When NbNa$_5$O$_5$ (space group C2/c) is calculated with r²SCAN, the B/G is 1.94, the longitudinal sound velocity v$_L$ is 5.73 km s⁻¹, the shear sound velocity is 3.17 km s⁻¹, the mean sound velocity v$_m$ is 3.53 km s⁻¹, the T$_D$ is 437 K and the κ$_L$,min is 1.2 W/(m K).